Relaxed structures from a DFT study of the reaction O-Hf(OiPr)3* → O-HfH(OiPr)2* + Me2C=O (β-hydride elimination; following O-H* + Hf(OiPr)4 → O-Hf(OiPr)3* + iPrOH; the grafted Hf is bonded to one O and one OH of the surface) on α-cristobalite SiO2(101) with 4.9 single silanols per nm²

They can include metastable forms, forms that only their symmetry keeps from distorting, and reference structures, such as a clean host or a free molecule. Many lattices were held, and may come from another functional. Learned potentials proposed many of the starting structures, and made any amorphous part.

A slab (6 C, 30 H, 1 Hf, 66 O and 32 Si atoms), relaxed in r2SCAN+rVV10 with the first 40 atoms held:
135
Lattice="12.8567 0 0 -2.0524 12.6918 0 0 0 27.5" pbc="T T F"
H 7.08 2.814 6
H 3.353 5.987 6
H -0.375 9.16 6
H 8.755 12.333 6
H 1.73 0.184 6.474
H 10.859 3.357 6.474
H 7.132 6.53 6.474
H 3.405 9.703 6.474
O 5.86 1.102 7.332
O 2.133 4.275 7.332
O 11.262 7.448 7.332
O 7.535 10.621 7.332
Si 6.589 2.542 7.355
Si 2.862 5.715 7.355
Si -0.866 8.888 7.355
Si 8.264 12.061 7.355
Si 2.254 0.294 7.843
O 9.266 0.518 7.774
Si 11.383 3.467 7.843
O 5.539 3.691 7.774
Si 7.656 6.64 7.843
O 1.812 6.864 7.774
Si 3.929 9.813 7.843
O 10.942 10.037 7.774
O 0 2.816 7.898
O 9.129 5.989 7.898
O 5.402 9.162 7.898
O 1.675 12.335 7.898
Si 5.232 0.017 8.345
O 2.383 1.84 8.29
Si 1.505 3.19 8.345
O 11.512 5.013 8.29
Si 10.634 6.363 8.345
O 7.785 8.186 8.29
Si 6.907 9.536 8.345
O 4.058 11.358 8.29
O 7.806 2.577 8.414
O 4.078 5.75 8.414
O 0.351 8.923 8.414
O 9.48 12.096 8.414
Si 1.65 8.062 8.85
Si 9.106 1.719 8.856
O 10.408 2.674 8.866
Si 5.38 4.895 8.851
O 6.681 5.851 8.864
O 2.952 9.02 8.866
Si 10.781 11.237 8.855
O -0.775 12.195 8.865
O 5.228 0.673 9.821
O 1.522 3.826 9.827
O 10.657 7.007 9.822
O 6.921 10.19 9.822
O 1.454 7.438 10.326
O 8.919 1.149 10.361
O 5.2 4.329 10.352
O 10.589 10.657 10.351
O 0.05 2.175 11.25
O 9.205 5.342 11.239
O 5.454 8.53 11.218
O 1.695 11.735 11.239
Si 4.543 0.452 11.264
Si 0.842 3.591 11.266
Si 9.983 6.764 11.261
Si 6.254 9.935 11.264
O 3.562 1.68 11.625
O -0.176 4.807 11.583
O 8.959 7.969 11.59
O 5.232 11.136 11.627
Si 9.392 1.362 11.898
Si 5.667 4.564 11.884
Si 1.932 7.688 11.853
Si 11.072 10.863 11.887
O 3.405 7.079 12.114
O 2.057 9.264 12.145
O -0.318 10.248 12.134
O 10.858 0.751 12.165
O 7.132 3.943 12.154
O 9.497 2.925 12.284
O 5.804 6.132 12.252
O -1.675 12.434 12.253
O 5.734 0.461 12.369
Si 12.412 1.123 12.388
O 1.984 3.617 12.407
Si 8.681 4.315 12.387
O 11.14 6.794 12.393
Si 4.941 7.492 12.361
O 7.413 9.951 12.393
Si 1.238 10.641 12.36
Si -0.392 5.928 12.735
Si 8.738 9.087 12.745
Si 4.992 12.296 12.722
O 8.331 0.57 12.842
Si 3.333 2.802 12.786
O 4.597 3.816 12.831
O 0.88 6.924 12.821
O 10.007 10.086 12.832
O 8.922 5.011 13.844
O 5.146 8.199 13.817
O 1.592 11.228 13.802
O -0.203 1.792 13.856
H 0.703 1.746 14.196
O 3.04 2.15 14.231
H 9.835 4.975 14.168
O -0.746 5.206 14.154
H 6.035 8.135 14.193
O 8.4 8.36 14.163
O 4.614 11.594 14.177
H -0.324 4.36 14.341
H 8.744 7.468 14.296
H 4.979 10.718 14.37
H 3.814 1.787 14.744
H 7.373 2.175 14.81
H 6.106 3.412 14.906
H -1.009 11.966 14.954
Hf 2.539 11.78 15.429
O 5.085 1 15.471
C 6.741 2.745 15.496
H -0.858 10.3 15.538
C -1.147 11.315 15.824
H 7.386 3.357 16.132
H 10.649 11.314 16.089
C 5.883 1.822 16.338
H 3.567 10.489 16.287
H 1.608 1.224 16.544
O 1.07 11.756 16.63
H 4.304 3.24 16.714
H 6.539 1.161 16.925
C -0.3 11.814 16.983
C 4.964 2.576 17.282
C 1.402 0.546 17.379
H 0.343 0.626 17.643
H -0.44 11.15 17.849
H 4.345 1.88 17.853
H 5.543 3.184 17.982
H 1.998 0.868 18.236

A slab (6 C, 30 H, 1 Hf, 66 O and 32 Si atoms), relaxed in r2SCAN+rVV10 with the first 40 atoms held:
135
Lattice="12.8567 0 0 -2.0524 12.6918 0 0 0 27.5" pbc="T T F"
H 7.08 2.814 6
H 3.353 5.987 6
H -0.375 9.16 6
H 8.755 12.333 6
H 1.73 0.184 6.474
H 10.859 3.357 6.474
H 7.132 6.53 6.474
H 3.405 9.703 6.474
O 5.86 1.102 7.332
O 2.133 4.275 7.332
O 11.262 7.448 7.332
O 7.535 10.621 7.332
Si 6.589 2.542 7.355
Si 2.862 5.715 7.355
Si -0.866 8.888 7.355
Si 8.264 12.061 7.355
Si 2.254 0.294 7.843
O 9.266 0.518 7.774
Si 11.383 3.467 7.843
O 5.539 3.691 7.774
Si 7.656 6.64 7.843
O 1.812 6.864 7.774
Si 3.929 9.813 7.843
O 10.942 10.037 7.774
O 0 2.816 7.898
O 9.129 5.989 7.898
O 5.402 9.162 7.898
O 1.675 12.335 7.898
Si 5.232 0.017 8.345
O 2.383 1.84 8.29
Si 1.505 3.19 8.345
O 11.512 5.013 8.29
Si 10.634 6.363 8.345
O 7.785 8.186 8.29
Si 6.907 9.536 8.345
O 4.058 11.358 8.29
O 7.806 2.577 8.414
O 4.078 5.75 8.414
O 0.351 8.923 8.414
O 9.48 12.096 8.414
Si 1.645 8.061 8.845
Si 9.106 1.719 8.857
O 10.408 2.674 8.866
Si 5.379 4.896 8.854
O 6.682 5.849 8.865
O 2.953 9.014 8.869
Si 10.782 11.238 8.852
O -0.774 12.196 8.864
O 5.243 0.674 9.821
O 1.54 3.823 9.827
O 10.655 7.003 9.824
O 6.936 10.158 9.837
O 1.398 7.432 10.31
O 10.596 10.659 10.345
O 8.924 1.151 10.364
O 5.189 4.357 10.365
O 0.077 2.148 11.226
O 9.23 5.319 11.245
O 1.765 11.674 11.207
Si 4.579 0.409 11.266
Si 0.868 3.562 11.265
Si 10.002 6.747 11.272
O 5.499 8.489 11.265
Si 6.308 9.892 11.297
O -0.156 4.766 11.595
O 8.978 7.942 11.625
O 5.28 11.093 11.65
O 3.573 1.608 11.653
Si 1.919 7.637 11.824
Si 9.411 1.351 11.899
Si 5.662 4.549 11.903
Si -1.752 10.86 11.872
O 3.39 6.985 11.988
O 10.882 0.742 12.146
O 7.136 3.935 12.129
O -0.283 10.231 12.084
O 2.082 9.204 12.154
O -1.633 12.428 12.248
O 9.501 2.911 12.304
Si 1.274 10.595 12.327
O 5.771 0.418 12.368
Si 12.437 1.108 12.373
O 2.009 3.568 12.408
Si 8.682 4.301 12.388
O 5.766 6.101 12.357
O 11.172 6.764 12.388
Si 4.889 7.459 12.352
O 7.462 9.901 12.425
Si -0.377 5.886 12.747
Si 5.033 12.261 12.731
O 8.364 0.546 12.847
Si 3.349 2.744 12.798
O 4.616 3.753 12.837
O 0.903 6.876 12.83
Si 8.81 9.065 12.789
O 10.051 10.1 12.827
O -0.185 1.789 13.838
O 8.87 5.002 13.849
O 4.98 8.275 13.763
O 1.618 11.198 13.766
H 0.716 1.729 14.19
H 9.779 5.044 14.181
O -0.722 5.162 14.164
O 8.693 8.379 14.247
O 4.664 11.559 14.189
O 3.05 2.109 14.251
H -0.375 4.272 14.302
H 8.463 7.444 14.28
H 5.046 10.683 14.357
H 4.576 7.915 14.558
H 3.806 1.707 14.758
H 7.33 2.08 14.817
H -0.964 11.783 14.927
H 6.048 3.298 14.955
Hf 2.57 11.643 15.411
O 5.063 0.874 15.523
C 6.705 2.633 15.524
H -0.82 10.103 15.478
C -1.106 11.114 15.782
H 10.688 11.106 16.04
H 7.358 3.248 16.15
H 3.588 10.254 16.15
C 5.88 1.689 16.376
H 1.645 1.005 16.545
O 1.107 11.533 16.616
H 4.3 3.083 16.82
H 6.561 1.026 16.933
C -0.267 11.589 16.957
C 1.436 0.317 17.371
C 4.984 2.421 17.359
H 0.377 0.396 17.631
H -0.417 10.912 17.81
H 4.39 1.712 17.94
H 5.579 3.025 18.048
H 2.03 0.627 18.233

A slab (6 C, 30 H, 1 Hf, 66 O and 32 Si atoms), relaxed in r2SCAN+rVV10 with the first 40 atoms held:
135
Lattice="12.8567 0 0 -2.0524 12.6918 0 0 0 27.5" pbc="T T F"
H 7.08 2.814 6
H 3.353 5.987 6
H -0.375 9.16 6
H 8.755 12.333 6
H 1.73 0.184 6.474
H 10.859 3.357 6.474
H 7.132 6.53 6.474
H 3.405 9.703 6.474
O 5.86 1.102 7.332
O 2.133 4.275 7.332
O 11.262 7.448 7.332
O 7.535 10.621 7.332
Si 6.589 2.542 7.355
Si 2.862 5.715 7.355
Si -0.866 8.888 7.355
Si 8.264 12.061 7.355
Si 2.254 0.294 7.843
O 9.266 0.518 7.774
Si 11.383 3.467 7.843
O 5.539 3.691 7.774
Si 7.656 6.64 7.843
O 1.812 6.864 7.774
Si 3.929 9.813 7.843
O 10.942 10.037 7.774
O 0 2.816 7.898
O 9.129 5.989 7.898
O 5.402 9.162 7.898
O 1.675 12.335 7.898
Si 5.232 0.017 8.345
O 2.383 1.84 8.29
Si 1.505 3.19 8.345
O 11.512 5.013 8.29
Si 10.634 6.363 8.345
O 7.785 8.186 8.29
Si 6.907 9.536 8.345
O 4.058 11.358 8.29
O 7.806 2.577 8.414
O 4.078 5.75 8.414
O 0.351 8.923 8.414
O 9.48 12.096 8.414
Si 1.645 8.062 8.846
Si 9.106 1.719 8.855
O 10.408 2.674 8.867
Si 5.379 4.896 8.855
O 6.683 5.849 8.866
O 2.954 9.014 8.869
Si 10.783 11.239 8.854
O -0.774 12.198 8.865
O 5.236 0.67 9.821
O 1.538 3.83 9.824
O 10.653 7.001 9.825
O 6.941 10.154 9.837
O 1.396 7.443 10.315
O 8.919 1.148 10.36
O 5.19 4.357 10.368
O 10.61 10.665 10.353
O 0.066 2.16 11.219
O 1.762 11.679 11.24
Si 4.573 0.414 11.268
Si 0.858 3.573 11.259
O 9.207 5.339 11.255
Si 9.993 6.759 11.273
O 5.494 8.495 11.27
Si 6.306 9.896 11.294
O 3.565 1.616 11.644
O -0.165 4.778 11.588
O 8.98 7.967 11.615
O 5.28 11.107 11.627
Si 1.911 7.647 11.832
Si 9.407 1.358 11.893
Si 5.655 4.55 11.909
Si -1.751 10.876 11.884
O 3.381 6.992 11.994
O 10.877 0.748 12.142
O 7.127 3.935 12.146
O -0.286 10.25 12.127
O 2.072 9.21 12.176
O 9.497 2.92 12.287
O -1.636 12.446 12.253
O 5.775 0.439 12.36
Si 12.429 1.122 12.369
O 2 3.578 12.402
Si 8.675 4.306 12.391
O 5.756 6.104 12.359
O 11.16 6.769 12.392
Si 4.881 7.464 12.356
O 7.452 9.91 12.431
Si 1.274 10.606 12.369
Si -0.388 5.891 12.746
Si 5.033 12.27 12.711
O 8.36 0.557 12.846
Si 3.335 2.749 12.79
O 4.609 3.749 12.842
O 0.892 6.881 12.831
Si 8.806 9.08 12.789
O 10.039 10.123 12.832
O -0.201 1.817 13.83
O 4.972 8.278 13.768
O 1.633 11.199 13.808
O 8.868 4.986 13.861
H 0.693 1.748 14.194
O 3.028 2.106 14.239
H 9.779 5.038 14.185
O -0.731 5.158 14.159
O 8.697 8.381 14.241
O 4.655 11.559 14.161
H -0.392 4.263 14.285
H 8.484 7.442 14.27
H 5.015 10.675 14.332
H 6.569 2.156 14.499
H 4.553 7.922 14.556
H 3.793 1.732 14.748
H -1.012 12.058 15.13
O 5.179 0.976 15.436
Hf 2.611 11.765 15.412
C 6.237 1.937 15.526
H 4.861 3.612 15.582
H -0.891 10.391 15.716
H 7.796 0.465 15.863
C -1.113 11.419 16.014
C 5.703 3.214 16.152
H 6.488 3.974 16.175
H 3.595 10.374 16.185
C 7.4 1.372 16.323
H 8.209 2.106 16.379
H 10.707 11.465 16.356
O 1.169 11.781 16.641
H 1.74 1.299 16.662
C -0.162 11.888 17.103
H 5.372 3.019 17.176
H 7.075 1.14 17.342
C 1.624 0.631 17.522
H 0.608 0.738 17.912
H -0.256 11.23 17.978
H 2.329 0.944 18.296

A slab (6 C, 30 H, 1 Hf, 66 O and 32 Si atoms), relaxed in r2SCAN+rVV10 with the first 40 atoms held:
135
Lattice="12.8567 0 0 -2.0524 12.6918 0 0 0 27.5" pbc="T T F"
H 7.08 2.814 6
H 3.353 5.987 6
H -0.375 9.16 6
H 8.755 12.333 6
H 1.73 0.184 6.474
H 10.859 3.357 6.474
H 7.132 6.53 6.474
H 3.405 9.703 6.474
O 5.86 1.102 7.332
O 2.133 4.275 7.332
O 11.262 7.448 7.332
O 7.535 10.621 7.332
Si 6.589 2.542 7.355
Si 2.862 5.715 7.355
Si -0.866 8.888 7.355
Si 8.264 12.061 7.355
Si 2.254 0.294 7.843
O 9.266 0.518 7.774
Si 11.383 3.467 7.843
O 5.539 3.691 7.774
Si 7.656 6.64 7.843
O 1.812 6.864 7.774
Si 3.929 9.813 7.843
O 10.942 10.037 7.774
O 0 2.816 7.898
O 9.129 5.989 7.898
O 5.402 9.162 7.898
O 1.675 12.335 7.898
Si 5.232 0.017 8.345
O 2.383 1.84 8.29
Si 1.505 3.19 8.345
O 11.512 5.013 8.29
Si 10.634 6.363 8.345
O 7.785 8.186 8.29
Si 6.907 9.536 8.345
O 4.058 11.358 8.29
O 7.806 2.577 8.414
O 4.078 5.75 8.414
O 0.351 8.923 8.414
O 9.48 12.096 8.414
Si 1.645 8.061 8.845
Si 9.106 1.719 8.855
O 10.409 2.675 8.867
Si 5.378 4.895 8.855
O 6.682 5.849 8.866
O 2.953 9.014 8.869
Si 10.782 11.239 8.851
O -0.774 12.196 8.865
O 5.249 0.676 9.819
O 1.542 3.827 9.826
O 10.652 7.002 9.826
O 6.936 10.157 9.838
O 1.399 7.432 10.31
O 10.597 10.661 10.347
O 8.922 1.147 10.359
O 5.188 4.352 10.366
O 0.088 2.143 11.221
O 1.783 11.662 11.195
Si 4.588 0.402 11.264
Si 0.875 3.559 11.266
O 9.239 5.315 11.255
Si 10.008 6.743 11.278
O 5.523 8.471 11.268
Si 6.316 9.883 11.3
O -0.151 4.758 11.605
O 8.985 7.938 11.638
O 3.572 1.59 11.655
O 5.279 11.075 11.66
Si 1.927 7.63 11.823
Si 9.418 1.341 11.891
Si 5.666 4.532 11.903
Si -1.743 10.861 11.87
O 3.398 6.98 11.983
O 10.891 0.731 12.126
O 7.143 3.921 12.12
O -0.274 10.23 12.078
O 2.09 9.196 12.159
O 9.51 2.9 12.299
Si 1.285 10.59 12.316
O -1.622 12.426 12.254
O 5.78 0.415 12.365
Si 12.443 1.105 12.367
O 2.022 3.565 12.403
Si 8.687 4.288 12.389
O 5.768 6.082 12.364
O 11.183 6.763 12.388
Si 4.899 7.445 12.353
O 7.474 9.902 12.425
Si 5.04 12.255 12.73
O 8.377 0.531 12.841
Si 3.351 2.727 12.799
O 4.629 3.724 12.841
Si -0.37 5.883 12.752
O 0.914 6.87 12.832
Si 8.822 9.069 12.796
O 10.066 10.099 12.832
O -0.195 1.794 13.829
O 4.993 8.26 13.763
O 1.623 11.203 13.753
O 8.865 4.976 13.855
H 0.691 1.701 14.209
O 3.033 2.091 14.246
H 9.773 5.037 14.186
O -0.716 5.167 14.173
O 4.665 11.572 14.196
H -0.372 4.276 14.31
H 8.413 7.481 14.305
O 8.713 8.396 14.261
H 5.067 10.712 14.396
H 4.548 7.935 14.55
H 3.754 1.646 14.762
H 6.167 3.024 14.816
H 7.393 1.758 15.022
H -0.844 12.036 14.952
H -0.342 9.556 15.09
Hf 2.573 11.553 15.421
O 4.966 0.789 15.626
C 6.721 2.437 15.554
C -1.081 12.043 16.021
H 7.33 3.122 16.15
H 3.659 10.166 16.076
H 10.701 11.874 16.135
C -0.569 9.58 16.161
H 11.232 9.324 16.284
H 1.217 0.336 16.428
C 5.757 1.669 16.438
H 4.256 3.213 16.533
O 1.105 11.254 16.594
H 0.036 8.822 16.664
C -0.278 10.96 16.725
H 6.332 1.054 17.147
C 4.829 2.582 17.219
H 4.127 1.997 17.818
H -0.511 10.973 17.799
H 5.402 3.23 17.887
